Computed values

K4AuBr2Cl (P2/m) was studied in PET-OMAD-S (machine-learned potential) (remark: without LO-TO splitting), where its highest-frequency Γ mode without LO–TO splitting equals 145 cm-1.
LuTi2InC (P4/mmm, tetragonal) (on the lattice of ScTi2InC) was studied in r2SCAN (remark: without LO-TO splitting), where its highest-frequency Γ mode without LO–TO splitting equals 686 cm-1.